Simulation summary

Formula  Space group  Functional  Remark  Highest zone-center phonon [cm⁻¹]
WSrN3  P1  DFT (r2SCAN)  without LO-TO splitting  961
MgCsPO4  P2_1/c  DFT (r2SCAN)  without LO-TO splitting  1146
Hf3GeO8  I-42m  DFT (r2SCAN)  without LO-TO splitting  772
Hg4OF6  P63mc  DFT (r2SCAN)  without LO-TO splitting  507
TiSn2O6  P42/mnm  DFT (r2SCAN)  without LO-TO splitting  774
Cs2KBP2  C2/m  r2SCAN+rVV10  without LO-TO splitting  1140
GdRbFr2F6  Fm-3m  DFT (r2SCAN)  has imaginary modes; without LO-TO splitting  482
Na2Ca3Si3O10  C2/c  DFT (r2SCAN)  without LO-TO splitting  1027